Calculated properties

ωB97M-V without VV10//ωB97X-D3(BJ) run on gaseous GaCl2(hfac), name: dichloro(hexafluoroacetylacetonato)gallium (remark: not checked against measurements) finished: electronic contribution to the mean static polarizability = 18.7 Å³
ωB97M-V without VV10//ωB97X-D3(BJ) run on gaseous Nb(tBu)Cl4, name: (tert-butyl)tetrachloroniobium (remark: not checked against measurements) finished: electronic contribution to the mean static polarizability = 23.1 Å³
ωB97M-V without VV10//ωB97X-D3(BJ) run on gaseous LaCl3(py), name: trichloro(pyridine)lanthanum (remark: not checked against measurements) finished: electronic contribution to the mean static polarizability = 22.4 Å³
ωB97M-V without VV10//ωB97X-D3(BJ) run on gaseous CrO2(OEt)2, name: diethoxodioxochromium (remark: not checked against measurements) finished: electronic contribution to the mean static polarizability = 14.8 Å³
ωB97M-V without VV10//ωB97X-D3(BJ) run on gaseous Zn(dmp)2, name: bis(3-dimethylaminopropyl)zinc (remark: not checked against measurements) finished: electronic contribution to the mean static polarizability = 24.4 Å³
ωB97M-V without VV10//ωB97X-D3(BJ) run on gaseous PH2(hmds), name: (bis(trimethylsilyl)amino)phosphine (remark: not checked against measurements) finished: electronic contribution to the mean static polarizability = 23.1 Å³
ωB97M-V without VV10//ωB97X-D3(BJ) run on gaseous MnEt(CO)5, name: pentacarbonyl(ethyl)manganese (remark: not checked against measurements) finished: electronic contribution to the mean static polarizability = 19.1 Å³
ωB97M-V without VV10//ωB97X-D3(BJ) run on gaseous W(CO)4(PMe3), name: tetracarbonyl(trimethylphosphine)tungsten (remark: not checked against measurements) finished: electronic contribution to the mean static polarizability = 26.6 Å³